Simulation summary

| compound | system | functional | remark | result |
|---|---|---|---|---|
| amorphous Si$_3$N$_4$ with 4.3×10¹⁴ cm⁻² NH$_2$ and 4.3×10¹⁴ cm⁻² NH | reaction C9H22NO3Si* → C9H20O3Si + NH2* at a full inhibitor layer of (3-aminopropyl)triethoxysilane (bound by APTES → SiC9H22NO3* + H*; 1.7 per nm²), 1.16 nm² cell | transition-state theory on optB88-vdW//r2SCAN+rVV10 | r2SCAN+rVV10 missed its lab check on layers' densities and losses; its edge-sharing tetrahedra may be unusually reactive; one patch of a glass that a learned potential made; the slab has a lower form | Arrhenius E$_a$ of the forward reaction at 250 °C 2.68 eV; log10 of the forward reaction rate constant in s⁻¹, T = 250 °C -13.3; log10 k$_r$ (reverse reaction, k$_r$ in s⁻¹) at 250 °C -10.9; Arrhenius activation energy for product desorption into the gas phase at 250 °C 1.44 eV; log10 of the first-order rate constant for desorption of the gaseous product in s⁻¹ at 250 °C 5.8 |
| clean Ru(0001) | reaction C12H28NSi* → CH2* + C11H26NSi* at a full inhibitor layer of (dimethylamino)dimethyl(octyl)silane (bound by SiMe2(nOct)(NMe2) → SiC12H28N* + ½ H2; 1.9 per nm²), 1.57 nm² cell | transition-state theory on optB88-vdW//r2SCAN+rVV10 | r2SCAN+rVV10 missed its lab check on layers' densities and losses; some of the layer's molecules broke further as it was packed; the reference surface relaxed to a lower form; with estimated vibrations | Arrhenius E$_a$ of the forward reaction at 250 °C 0.35 eV; log10 of the forward reaction rate constant in s⁻¹, T = 250 °C 9.7; log10 of the gross forward rate per site in s⁻¹ at 250 °C, not corrected for the reverse reaction 9.7 |